Simulation summary

Q: What does DFT (PBEsol) give for ZnTaNi2 (P4/mmm) (remark: without LO-TO splitting)?
A: The ω_max(Γ) is 249 cm-1.

Task: estimate the DFT (PBEsol) result for CoIrMnGe (F-43m, #216) (remark: without LO-TO splitting).
Answer: ω_max(Γ) 251 cm-1

Task: estimate the vdW-DF2 result for ordered InTe0.5Se0.5 (P6_3mc, #186) (remark: without LO-TO splitting).
Answer: ω_max(Γ) 183 cm-1

Task: estimate the SevenNet-0 (machine-learned potential) result for GaMnHf4 (P4/mcc, #124) (remark: without LO-TO splitting).
Answer: ω_max(Γ) 238 cm-1

Task: estimate the DFT (PBEsol) result for Sn3Ag2Au4 (C2/m, #12) (remark: without LO-TO splitting).
Answer: ω_max(Γ) 162 cm-1

Task: estimate the rVV10 result for C28H20N2O2S2 (P2_1/c, #14) (P = 2 GPa) (remark: without LO-TO splitting).
Answer: ω_max(Γ) 3192 cm-1

Q: What does DFT (PBEsol) give for CdSbO2Cl (C2/m, #12) (remark: without LO-TO splitting)?
A: The ω_max(Γ) is 573 cm-1.

Task: estimate the PET-OMat-S (machine-learned potential) result for Li7Nb (Fm-3m, #225) (remark: without LO-TO splitting).
Answer: ω_max(Γ) 363 cm-1